{"compound": "fourth intermediate in the aqueous cleavage of the Si-N bond of Si(NHSiH3)F2-NHSiH3 (a cluster model of silicon nitride) by HF2⁻ with NH4⁺", "system": "3 further explicit waters, etchant at 1 mol/L, its parts already together, associative path; at this point: adduct", "method": "B3LYP-D4/C-PCM", "Si–N(leaving group) distance [angstrom]": 2.012}
{"compound": "intermediate formed in water when H₃PO₄ cleaves the Si-N bond of Si(NH₂)₃-NH₂ (cluster model of Si3N4)", "system": "1 further explicit water, etchant at 1 mol/L, associative path; at this point: adduct", "method": "B3LYP-D4/C-PCM", "Si–N(leaving group) distance [angstrom]": 1.973, "new-bond length d(Si–O) [angstrom]": 1.682, "angle subtended at the central atom by the added group and the leaving group [degrees]": 87}